Within r2SCAN ΔSCF, As_O in monoclinic ZrO2 [P21/c] (charge +1, on the O site with 3 Zr at 2.05 to 2.16 Å, atom: As with 2 O at 1.97 to 2.48 Å and 4 Zr at 2.54 to 2.79 Å, part of the defect) (remark: such values missed their lab check) is found to have an As 3d core-level shift with respect to As_Zr in the +1 charge state of -4.02 eV, an initial-state As 3d binding-energy shift with respect to the As_Zr defect with charge +1 of -3.95 eV and a final-state relaxation contribution to the As 3d BE shift (reference: As on the Zr sublattice at charge +1) of -0.07 eV.

The reaction HfCp2Me2 → Hf(C5H5)2Me* + Me* (HfCp2Me2 = bis(cyclopentadienyl)dimethylhafnium) at a full inhibitor layer of acetylacetone (enol) (bound by Hacac → C5H7O2* + ½ H2; 2.7 per nm²), less one molecule per cell, on bare W(110) (1.48 nm² cell, gas at 10 Pa) was studied in transition-state theory on r2SCAN+rVV10 (remark: not checked against measurements; no saddle was found; the products lie above the transition state; with estimated vibrations), where its log10 of the gross forward rate per site in s⁻¹ at 250 °C, not corrected for the reverse reaction equals 3.4.

An O atom (bonded to 4 Ga; 3.27 Å from the defect) at an O vacancy (charge +2; the missing O was bonded to 3 Ga; nearest metals Ga at 1.7 Å, Ga at 2.0 Å, Ga at 2.0 Å, Ga at 3.0 Å and Ga at 3.5 Å) in amorphous Ga2O3 was studied in DFT-r2SCAN (remark: not checked against measurements; a learned potential made the glass; includes a lasting rearrangement of the glass; without the cell's charged background, about 0.2 eV higher per unit of positive charge; with the core hole its sign may differ), where its initial-state ΔBE(O 1s) vs. the O mean in the defect-free film equals 0.01 eV and its defect-induced initial-state shift in the O 1s binding energy of the same atom equals -0.03 eV.

Within DFT-r2SCAN, an interstitial O2 molecule in amorphous In-Zn oxide (In:Zn = 2:1) (charge 0, as a triplet O2 molecule, with O bonded to no metal, and O bonded to no metal) (remark: a learned potential made the glass) is found to have a bond length d(O-O) of 1.218 Å, a highest harmonic vibrational frequency of the defect atoms (host fixed) of 1454 cm⁻¹ and an average Bader charge of those O atoms of -0.08 e.

An ordered monolayer of the phosphonic acid C12H27O3P (R-PO(OH)2 → RPO3* + H2, R = dodecyl) on bare Mo(110) (4.77 molecules per nm², 1 per cell) was studied in optB88-vdW on rev-vdW-DF2 geometries (remark: not checked against measurements), where its grafting energy per molecule from the vapour onto the ungrafted surface (favourable when negative) equals -4.66 eV.

pyridine adsorbed on amorphous HfO2 with 6.7 OH per nm² (0.84 intact molecules per nm²) was studied in r2SCAN+rVV10 (remark: one small patch, and a learned potential made the glass), where its Bader net charge on the adsorbed molecule or its fragments equals 0.04 e and its vacuum level shift upon adsorption equals -0.40 eV.

Within ωB97M-V//ωB97X-D3(BJ), gaseous Mn(CO)3 (name: tricarbonylmanganese) (remark: the doublet is spin-contaminated, so the true gap may differ much) is found to have an E_elec(S = 1/2) − E_elec(S = 3/2) of 0.46 eV.

Within DFT-r2SCAN, an O vacancy with 2 N in place of 2 O beside it near the interface of amorphous Al2O3 on amorphous InGaZnO4 (1.5 Å into the amorphous InGaZnO4 from interface 1) (remark: one site in one model; a nearby site is lower; a lower state of another sort isn't counted; a lower structure may be missing; not checked against measurements) is found to have an energy of the passivating reaction with atom exchange against N2 and O2 molecules (negative when exothermic), Fermi level mid-gap in amorphous InGaZnO4 of 7.75 eV.

Within r2SCAN+rVV10, the reaction Si-C + NH3 → Si-NH2 + H-C of one molecule with one Si-C bond in hydrogenated amorphous silicon carbide (SiC:H) with 42% H (modelled as Si40C44H60) (at one 1.91 Å bond picked as typical, with the attacked Si bonded to 4 C, and the leaving C to 1 H and 3 Si at angles of 107°, 111° and 115° to the bond, in the product) (remark: the glass is a bond-switching model; other bonds change too) is found to have a q_Bader(attacked Si) of 2.74 e, a Bader effective charge of the departing C atom of -1.39 e, a partial charge (Bader) on the molecule's N of -1.66 e and a net Bader charge on the transferring H of -0.06 e.

Within transition-state theory on rev-vdW-DF2 on r2SCAN+rVV10 geometries, one CH4 molecule in a-SiBCN (8 at.% H, Si28B24N54C8H10 supercell) (remark: not checked against measurements; the glass is a bond-switching model; for the intact gas, which may also react with the glass; uncertain by an order of magnitude or more; a real film may be far more permeable) is found to have a log10 permeability in mol/(m s Pa) at 200 °C (dilute-gas limit, median of 5 cells) of -39.2 and a log10 permeability in mol/(m s Pa) at 400 °C (dilute-gas limit, median of 5 cells) of -32.1.

aqueous Si(OH)3-F (before any attack on the bond shown by the dash) was studied in ωB97M-V/SMD//B3LYP-D4, where its Wiberg bond order between the central Si and the leaving F equals 0.62, its central Si atomic charge (IAO) equals 2.03 e, its partial charge on the leaving fluorine from intrinsic atomic orbital analysis equals -0.59 e, its HOMO eigenvalue equals -11.903 eV and its lowest virtual orbital energy εL (possibly a diffuse state) equals 0.567 eV.

Within LAK, PtAg3 [Pm-3m] (r2SCAN structure) is found to have a ρ₀λ figure of merit in the constant-mean-free-path approximation of 10.7 ×10⁻¹⁶ Ω m².